| Crystal | Method | Remark | 298 K reaction enthalpy [eV] |
|---|---|---|---|
| reaction MoO2I2(g) + H2(g) → Mo(s) + O2(g) + 2 HI(g) | ωB97M(2) with measured sublimation enthalpies | the same calculation in ωB97M-V missed its lab check | 4.91 |